According to r2SCAN, PtTi₂P₂ (space group P6₃/mmc, no. 194) has a field gradient Vzz (Ti) of 0.00 ×10²¹ V/m².
At the r2SCAN level, ZnYGe (space group P6₃/mmc, no. 194) shows a field gradient Vzz (Zn) of 2.36 ×10²¹ V/m², a field gradient's asymmetry (Zn) of 0.00, a quadrupole coupling size (Zn) of 6.97 MHz, a highest NQR line (Zn) of 2.09 MHz, a field gradient Vzz (Ge) of -2.66 ×10²¹ V/m² and a field gradient's asymmetry (Ge) of 0.00.
According to r2SCAN, In₄AgPd₃Ba₂ (space group P-4m2, no. 115) has a field gradient Vzz (Ba) of -0.43 ×10²¹ V/m², a field gradient's asymmetry (Ba) of 0.96, a quadrupole coupling size (Ba) of 2.43 MHz, a highest NQR line (Ba) of 1.39 MHz, a field gradient Vzz (Ag) of 9.68 ×10²¹ V/m² and a field gradient's asymmetry (Ag) of 0.00.
According to r2SCAN, CaMgZn10 (space group Pmmm) has a field gradient Vzz (Ca) of 0.64 ×10²¹ V/m², a field gradient's asymmetry (Ca) of 0.24, a quadrupole coupling size (Ca) of 0.629 MHz, a highest NQR line (Ca) of 0.134 MHz, a field gradient Vzz (Mg) of 0.93 ×10²¹ V/m² and a field gradient's asymmetry (Mg) of 0.14.
At the r2SCAN level, Ni₅BaP₃ (space group Cmcm, no. 63) shows a field gradient Vzz (Ba) of 10.5 ×10²¹ V/m², a field gradient's asymmetry (Ba) of 0.31, a quadrupole coupling size (Ba) of 60.2 MHz and a highest NQR line (Ba) of 30.6 MHz.
According to r2SCAN, EuAuIn4 (space group Cmcm) has a field gradient Vzz (Eu) of 7.43 ×10²¹ V/m², a field gradient's asymmetry (Eu) of 0.03, a quadrupole coupling size (Eu) of 162 MHz and a highest NQR line (Eu) of 48.7 MHz.
According to r2SCAN+rVV10, GaCdRb₂Sb₂ (space group Ibam, no. 72) has a field gradient Vzz (Ga) of 1.00 ×10²¹ V/m², a field gradient's asymmetry (Ga) of 0.14, a quadrupole coupling size (Ga) of 4.15 MHz, a highest NQR line (Ga) of 2.08 MHz, a field gradient Vzz (Sb) of -10.0 ×10²¹ V/m² and a field gradient's asymmetry (Sb) of 0.49.
At the r2SCAN level, Ga₂Y₃ (space group P4/mbm, no. 127) shows a field gradient Vzz (Ga) of -3.03 ×10²¹ V/m², a field gradient's asymmetry (Ga) of 0.06, a quadrupole coupling size (Ga) of 12.5 MHz and a highest NQR line (Ga) of 6.26 MHz.
According to r2SCAN, GaGd₃O (space group Pm-3m, no. 221) has a field gradient Vzz (Gd) of -13.3 ×10²¹ V/m², a field gradient's asymmetry (Gd) of 0.16, a quadrupole coupling size (Gd) of 408 MHz, a highest NQR line (Gd) of 205 MHz, a field gradient Vzz (Ga) of 0.73 ×10²¹ V/m² and a field gradient's asymmetry (Ga) of 0.00.
At the r2SCAN level, YbKRb₂F₆ (space group P2₁/c, no. 14) shows a field gradient Vzz (Rb) of -2.55 ×10²¹ V/m², a field gradient's asymmetry (Rb) of 0.20, a quadrupole coupling size (Rb) of 8.24 MHz, a highest NQR line (Rb) of 4.15 MHz, a field gradient Vzz (K) of -0.53 ×10²¹ V/m² and a field gradient's asymmetry (K) of 0.40.
According to r2SCAN, Sr-122 (SrFe₂As₂) (space group I4/mmm, no. 139) has a field gradient Vzz (Sr) of -1.57 ×10²¹ V/m², a field gradient's asymmetry (Sr) of 0.86, a quadrupole coupling size (Sr) of 11.6 MHz, a highest NQR line (Sr) of 1.81 MHz, a field gradient Vzz (Fe) of -2.76 ×10²¹ V/m² and a field gradient's asymmetry (Fe) of 0.89.
According to r2SCAN, FeY₆Si₂S₁₄ (space group P3, no. 143) has a field gradient Vzz (Fe) of 14.9 ×10²¹ V/m² and a field gradient's asymmetry (Fe) of 0.12.
According to r2SCAN+rVV10, C₅H₇N₃S (space group P2₁/c, no. 14) has a field gradient Vzz (S) of -21.4 ×10²¹ V/m², a field gradient's asymmetry (S) of 0.87, a quadrupole coupling size (S) of 35.9 MHz and a highest NQR line (S) of 20.1 MHz.
According to r2SCAN, Au₆Ag₂Pd₃ (space group C2/m, no. 12) has a field gradient Vzz (Ag) of -0.36 ×10²¹ V/m² and a field gradient's asymmetry (Ag) of 0.26.
According to r2SCAN, CdBaPF (space group P4/nmm, no. 129) has a field gradient Vzz (Ba) of 3.51 ×10²¹ V/m², a field gradient's asymmetry (Ba) of 0.00, a quadrupole coupling size (Ba) of 20.0 MHz, a highest NQR line (Ba) of 10.0 MHz, a field gradient Vzz (Cd) of -1.03 ×10²¹ V/m² and a field gradient's asymmetry (Cd) of 0.00.
According to r2SCAN+rVV10, NiTe₂Se₂ (space group C2/m, no. 12) has a field gradient Vzz (Se) of 32.5 ×10²¹ V/m² and a field gradient's asymmetry (Se) of 0.72.
According to r2SCAN, Sn₂Al₄Y₃ (space group C2/m, no. 12) has a field gradient Vzz (Sn) of -4.90 ×10²¹ V/m² and a field gradient's asymmetry (Sn) of 0.18.
At the r2SCAN+rVV10 level, InAu₂BaS₄ (space group I222, no. 23) shows a field gradient Vzz (Ba) of 1.97 ×10²¹ V/m², a field gradient's asymmetry (Ba) of 0.60, a quadrupole coupling size (Ba) of 11.3 MHz, a highest NQR line (Ba) of 5.96 MHz, a field gradient Vzz (In) of -0.61 ×10²¹ V/m² and a field gradient's asymmetry (In) of 0.02.
At the r2SCAN+rVV10 level, KGe₂Cl₆ (space group C2/m, no. 12) shows a field gradient Vzz (K) of 1.08 ×10²¹ V/m², a field gradient's asymmetry (K) of 0.36, a quadrupole coupling size (K) of 1.57 MHz, a highest NQR line (K) of 0.803 MHz, a field gradient Vzz (Ge) of -6.10 ×10²¹ V/m² and a field gradient's asymmetry (Ge) of 0.46.
According to r2SCAN, Ag6AtCl5 (space group C2/m) has a field gradient Vzz (At) of -2.79 ×10²¹ V/m² and a field gradient's asymmetry (At) of 0.31.
At the r2SCAN level, scandium carbodiimide (Sc₂(CN₂)₃) (space group R-3c, no. 167) shows a field gradient Vzz (Sc) of -0.52 ×10²¹ V/m², a field gradient's asymmetry (Sc) of 0.00, a quadrupole coupling size (Sc) of 2.79 MHz, a highest NQR line (Sc) of 0.597 MHz, a field gradient Vzz (C) of -4.19 ×10²¹ V/m² and a field gradient's asymmetry (C) of 0.18.
At the r2SCAN level, Hf2ZrCo (space group P4/mmm) shows a field gradient Vzz (Hf) of 4.83 ×10²¹ V/m², a field gradient's asymmetry (Hf) of 0.00, a quadrupole coupling size (Hf) of 393 MHz, a highest NQR line (Hf) of 84.3 MHz, a field gradient Vzz (Zr) of -0.22 ×10²¹ V/m² and a field gradient's asymmetry (Zr) of 0.00.
At the r2SCAN level, ZrNiCd (space group Cmcm) shows a field gradient Vzz (Zr) of 3.13 ×10²¹ V/m², a field gradient's asymmetry (Zr) of 0.12, a quadrupole coupling size (Zr) of 13.3 MHz, a highest NQR line (Zr) of 3.98 MHz, a field gradient Vzz (Ni) of 6.61 ×10²¹ V/m² and a field gradient's asymmetry (Ni) of 0.03.
According to r2SCAN, Rh₂La₅ (space group C2/c, no. 15) has a field gradient Vzz (Rh) of 10.2 ×10²¹ V/m² and a field gradient's asymmetry (Rh) of 0.87.